{"compound": "H interstitial in low-density amorphous InGaZnO4 (5.24 g/cm³)", "system": "site average", "method": "HSE06", "remark": "a learned potential made the glass; not checked against measurements; the RPA puts such levels lower in energy", "+1/-1 charge-state transition level measured downward from the CBM (non-hydride configurations excluded at -1) [eV]": -0.75}
{"compound": "a-In-Ga-Zn-O (In:Ga:Zn = 2:1:3) containing an O_i defect", "system": "at a site where it rests at charge 0 as a peroxide ion, with O bonded to Zn at 2.01 Å, Zn at 2.01 Å, Zn at 2.05 Å, and O bonded to Zn at 1.92 Å, In at 2.20 Å", "method": "DD-PBE0", "remark": "a learned potential made the glass; not checked against measurements, and a related check on crystals missed; one site in one model", "(-2/0) defect level below the bottom of the conduction band [eV]": 1.20, "(-2/0) defect level above the top of the valence band [eV]": 1.82}
{"compound": "substitutional N on the O site in amorphous In-Ga-O (In:Ga = 1:1)", "system": "where the host O had one 1.83 Å bond to Ga and two bonds to In of 2.11 and 2.16 Å", "method": "r²SCAN", "remark": "a learned potential made the glass; not checked against measurements, and a related check on crystals missed; the RPA puts such levels lower in energy; one site in one model", "(-1/+1) defect level below the bottom of the conduction band [eV]": 0.65}
{"compound": "a-In-Ga-Zn-O (In:Ga:Zn = 2:3:1) containing an O_i defect", "system": "site of a peroxide dumbbell at defect charge 0, one O lying 1.97 Å from Ga and 2.33 and 2.58 Å from two In, its partner 2.29 and 2.43 Å from two In", "method": "DD-PBE0", "remark": "a learned potential made the glass; not checked against measurements, and a related check on crystals missed; one site in one model", "(-2/0) defect level below the bottom of the conduction band [eV]": 1.70, "(-2/0) defect level above the top of the valence band [eV]": 2.14}
{"compound": "substitutional N at the O site in a-InGaZnO with In:Ga:Zn = 2:1:1", "system": "in place of an O atom that was bonded to four In atoms at 2.10, 2.17, 2.19 and 2.38 Å", "method": "r²SCAN", "remark": "a learned potential made the glass; not checked against measurements, and a related check on crystals missed; the RPA puts such levels lower in energy; one site in one model; includes a lasting rearrangement of the glass", "(-1/+1) defect level below the bottom of the conduction band [eV]": 0.85}
{"compound": "substitutional Cl at the O site in a-InGaZnO with In:Ga:Zn = 5:1:6", "system": "site average", "method": "HSE06", "remark": "a learned potential made the glass; not checked against measurements; some sites trap no further electrons; some of its traps are shallow in r2SCAN, and may ionise in a larger cell", "(-1/+1) defect level below the bottom of the conduction band [eV]": -0.94}
{"compound": "C on B's site beside an adatom of H in free-standing monolayer h-BN", "method": "dielectric-dependent range-separated hybrid r2SCAN", "remark": "the same atoms are lower as another defect; the conduction band edge is a weakly bound state; such values missed their lab check", "(0/+2) defect level below the bottom of the conduction band [eV]": 7.06}
{"compound": "substitutional F at the O site in a-InGaZnO with In:Ga:Zn = 4:2:3", "system": "site average", "method": "HSE06", "remark": "a learned potential made the glass; not checked against measurements; some of its traps are shallow in r2SCAN, and may ionise in a larger cell", "(-1/+1) defect level below the bottom of the conduction band [eV]": -0.77}